DFT results

DFT-PBEsol predicts that W3Fe (space group Fm-3m, no. 225) (remark: not the ground state) has an elastic tensor component C12 of 224.9 GPa, an elastic tensor component C44 of 139.2 GPa, a maximum spin magnetic moment on a single atom of 1.861 μ_B, an isotropic Poisson ratio (VRH) of 0.319, an aggregate compressional wave velocity V_P of 5.063 km s⁻¹ and a speed of sound (shear waves, polycrystal) of 2.611 km s⁻¹.